Computed values

ordered Ta₀.₅Nb₀.₅N [Pm, #6], [100] axis strained uniaxially by +2%; r2SCAN+rVV10; density of states within about 0.4 eV of the Fermi level 0.119 states/eV per atom
ordered WReS₂Te₀.₅Se₁.₅ [Pm, #6]; r2SCAN+rVV10; density of states within about 0.4 eV of the Fermi level 0.372 states/eV per atom
AlB₅P₆ [Amm2, #38], 4 GPa; PBE+D3(BJ); density of states within about 0.4 eV of the Fermi level 0.100 states/eV per atom
MnFePtCo [P4mm]; DFT (PBEsol) (remark: doubtful); density of states within about 0.4 eV of the Fermi level 0.982 states/eV per atom; largest spin moment on one atom 3.121 μB
Nb3SnS8 [P-4m2]; rev-vdW-DF2 (remark: doubtful); density of states within about 0.4 eV of the Fermi level 0.706 states/eV per atom
C14 Laves phase NbFe₂, biaxial ε∥ = -4.5%, (0001) plane; DFT (PBE) (remark: doubtful); density of states within about 0.4 eV of the Fermi level 1.200 states/eV per atom; spin polarisation near the Fermi level 9.71 %; largest spin moment on one atom 0.832 μB
NbSi₂C₃ [P3m1, #156]; r2SCAN meta-GGA (remark: doubtful: the average over energy may be far from the value at the Fermi level itself, and can even change the other way); density of states within about 0.4 eV of the Fermi level 0.282 states/eV per atom
TaNb₂N₃ [P2/m, #10]; DFT (PBE); density of states within about 0.4 eV of the Fermi level 0.439 states/eV per atom
WCr₃O₈ [Cmmm, #65], biaxial ε∥ = +1.6%, (001) plane; DFT (PBEsol); density of states within about 0.4 eV of the Fermi level 0.297 states/eV per atom; spin polarisation near the Fermi level 69.12 %; largest spin moment on one atom 2.488 μB; mean in-plane stress, positive in tension 6.204 GPa
Zr5SnN6 [C2/m], on the lattice of Ti5SnN6; DFT-LDA; density of states within about 0.4 eV of the Fermi level 0.251 states/eV per atom
AuAgSn2 [P3m1], on the lattice of AuCuSn2; DFT (PBEsol); density of states within about 0.4 eV of the Fermi level 0.308 states/eV per atom
Hf₅Si₃ [P6₃/mcm, #193]; DFT (PBE); density of states within about 0.4 eV of the Fermi level 0.497 states/eV per atom
NiGe₂ [Cmce, #64]; DFT (PBEsol); density of states within about 0.4 eV of the Fermi level 0.368 states/eV per atom
Sn₂Ge₃Pb₇ [P3m1, #156]; DFT (PBEsol); density of states within about 0.4 eV of the Fermi level 0.336 states/eV per atom
VNb₂TaO₈ [Cmm2, #35], biaxial ε∥ = -1%, (001) plane; DFT (PBEsol); density of states within about 0.4 eV of the Fermi level 0.486 states/eV per atom; spin polarisation near the Fermi level 29.17 %; largest spin moment on one atom 1.957 μB; energy relative to the unstrained cell 2.635 meV/atom; mean in-plane stress, positive in tension -3.385 GPa
ordered Ta₀.₂₅Nb₀.₇₅O₂ [C2/m, #12], uniaxially strained by +2% along [100], zero transverse strain; DFT (PBE); density of states within about 0.4 eV of the Fermi level 0.466 states/eV per atom; energy relative to the unstrained cell 4.617 meV/atom; uniaxial stress, positive in tension 6.538 GPa
Hf3As4 [I-43d]; r2SCAN meta-GGA; density of states within about 0.4 eV of the Fermi level 0.148 states/eV per atom
ordered Zr₀.₅Ti₀.₅N [P3m1, #156], (0001) in-plane biaxial strain of +1%, no out-of-plane cell relaxation; DFT-LDA; density of states within about 0.4 eV of the Fermi level 0.374 states/eV per atom; energy relative to the unstrained cell 4.025 meV/atom; mean in-plane stress, positive in tension 6.259 GPa
Hf₆C₅ [C2/m, #12]; DFT (PBE); density of states within about 0.4 eV of the Fermi level 0.225 states/eV per atom
TaNbMo2S8 [Imm2], -1% biaxial strain in the (010) plane; PBE+D3(BJ) (remark: doubtful); density of states within about 0.4 eV of the Fermi level 0.342 states/eV per atom
Ge₂Sc₂Te₅ [P3m1, #156]; DFT (PBE); density of states within about 0.4 eV of the Fermi level 0.217 states/eV per atom
Zn3Al2Ge3N8 [Cmm2], +0.75% biaxial strain in the (001) plane; DFT (PBE); density of states within about 0.4 eV of the Fermi level 0.024 states/eV per atom
RuCoNi₂Si₈ [Cm, #8], [100] axis strained uniaxially by +2%; DFT (PBE); density of states within about 0.4 eV of the Fermi level 0.279 states/eV per atom
ordered Ta₀.₅Nb₀.₅C [P6̄, #174], biaxial ε∥ = -1.6%, (0001) plane; DFT-LDA; density of states within about 0.4 eV of the Fermi level 0.518 states/eV per atom